First-principles data

Th6Tl2C (Fm-3m) | r²SCAN+rVV10 | net magnetization 0.0 Bohr magnetons per atom